- chalcopyrite LiInTe2, neutral indium vacancy, under indium-rich conditions: r2SCAN meta-GGA defect formation energy 3.5 eV